Calculated properties

| Compound | Method | Volume [Å³ per atom] |
|---|---|---|
| kesterite copper zinc germanium sulfide | r²SCAN+rVV10 | 18.3 |